DFT results

Ti2CaN3 (No. 71) by DFT-HSE06 -> K0 186 GPa
GaAg2BSe3S (No. 1) by r2SCAN+D3(BJ) -> volume 20.6 Å3/atom